r²SCAN+rVV10 gives CsW3S7 (space group C2) a formation energy from the elements of -0.9 eV per atom.
r2SCAN meta-GGA gives the (001) surface of Ti3Ge3Sb2As (space group P4/nmm) (slab: large) a fluorine adsorption energy calculated with the r²SCAN functional of -0.79 eV.
r²SCAN+rVV10 predicts that GaGeAsO6 (space group P312, trigonal) has a magnetic moment of 0.0 μB per atom.
PBE0 predicts that neutral V_O in Ca2HfTiO6 (space group P21/c, monoclinic) has a vacancy-induced change in total magnetic moment of 0.00 μB.
r²SCAN+rVV10 gives InAl2N3 (space group P63mc, hexagonal) a formation energy from the elements of -1.1 eV per atom.
r2SCAN meta-GGA gives hibonite (calcium hexaaluminate) a magnetic moment of 0.0 μB per atom.
r²SCAN+D4 gives Pt3Bi5Se (space group P31m, trigonal) a magnetic moment of 0.0 μB per atom.
r²SCAN+U+rVV10 gives NaCrF6 (space group P42/mcm) (remark: the magnetic order is undecided) a max. atomic moment of 0.87 μB, a volume magnetization μ_0M of 0.00 T and a FM stabilisation energy against the most favourable competing order of -1 meV per magnetic atom.
HSE06 with spin-orbit coupling gives ZnInGa2As3Te (space group Pc) a HSE06 lowest direct band gap minus fundamental band gap, both including spin–orbit coupling of 0.00 eV.
r2SCAN meta-GGA gives Mg5PtV12O36 (space group P-1, triclinic) a crystal density of 4.10 g/cc, an energy above the lowest-energy combination of other phases of 24 meV/atom and a cohesive energy per atom of 5.74 eV per atom.
r2SCAN meta-GGA predicts that Bi14Mo5O36 (space group C2) has a rigidity modulus of 33 GPa and an E-modulus of 87 GPa.
r²SCAN+rVV10 gives CuGaCOCl4 (102) (space group P-1, triclinic) (remark: perhaps lowered by a distortion) a surface energy σ of 0.3 J m⁻².
r²SCAN+rVV10 gives the (0001) surface of PbSnTa2S4 (space group P3m1) a surface energy σ of 0.2 J m⁻².
r2SCAN meta-GGA predicts that h-zirconium ruthenium phosphide (10-11) has a surface energy σ of 2.0 J m⁻².
r²SCAN+rVV10 gives CsCdThPSe2 (space group Cmcm, orthorhombic) a rigidity modulus of 21 GPa and an E-modulus of 52 GPa.
HSE06 hybrid DFT predicts that In3AlO6 (space group R3, rhombohedral) has a calculated minimum vertical gap between the valence and conduction bands of 3.49 eV and a calculated energy gap including spin-orbit interaction of 3.39 eV.